First-principles data

Crystal; Space group; Case; Theory; Remark; Result
monoclinic hafnium dioxide; P21/c; complex formed by sulfur at the oxygen position and interstitial hydrogen, O site with 3 Hf ligands, mean bond length 2.08 Å, net spin moment 1 μB when the charge is 0 and 0 μB when it is -1; DD-r2SCAN; "one charge is never the lowest (negative U); the host also self-traps holes; such values missed their lab check"; emission width at 0 K (hole capture at charge -1) 0.50 eV
3C-carborundum; -; copper at the silicon position, spin-polarized, total moment 3 μB at charge state 0 and 2 μB at charge state -1; DD-r2SCAN; "the spin is unsure; such values missed their lab check"; emission width at 0 K (hole capture at charge -1) 0.32 eV
diamond cubic Si; Fd-3m; Al on Si's site next to interstitial C, net spin 1 μB at charge 0 and 0 μB at charge -1, in a metastable form at charge 0; DFT-HSE06; such values missed their lab check; "emission width at 0 K (electron capture at charge 0) 0.13 eV; emission width at 0 K (hole capture at charge -1) 0.13 eV"
aluminium nitride; -; phosphorus at the aluminum position, spin-polarized, total moment 0 μB at charge state 0 and 1 μB at charge state -1; HISS; "one charge is never the lowest (negative U); such values missed their lab check"; emission width at 0 K (hole capture at charge -1) 0.59 eV
alpha-Al2O3; R-3c; As on Al's site, net spin 0 μB at charge 0 and 1 μB at charge -1; DFT-HSE06; such values missed their lab check; emission width at 0 K (hole capture at charge -1) 0.61 eV
anatase TiO2; I41/amd; Al on Ti's site, net spin 1 μB at charge 0 and 0 μB at charge -1; HISS; "the same atoms are lower as another defect; such values missed their lab check"; emission width at 0 K (electron capture at charge 0) 0.71 eV